DFT results

CaAuIn (Pnma), (210) surface by r²SCAN+rVV10 -> surface energy 0.9 J/m2